{"formula": "orthorhombic LiGaAl₃P₃Se₂", "sg": "Cmc2₁, No. 36", "xc": "r2SCANh", "remark": "without LO-TO splitting", "highest zone-center phonon [cm-1]": 475}
{"formula": "trigonal CuZn₂Te₂I", "sg": "P3m1, No. 156", "xc": "HSEsol", "calculated band gap [eV]": 2.2}
{"formula": "NbVO2", "sg": "R-3m", "xc": "DFT-r2SCAN", "density [g/cm³]": 6.43, "energy above competing phases [meV/atom]": 48, "cohesive energy [eV/atom]": 6.39, "states at Fermi level [per eV per atom]": 0.50}
{"formula": "2H-LiTaSe2", "sg": "P63/mmc", "case": "temperature: 300, bands: hse06, carriers: holes, doping: 19", "xc": "r2SCAN's bands fitted to HSE06's (with spin-orbit coupling)", "band gap of the bands used, in HSE06 with spin-orbit coupling [eV]": 0.99}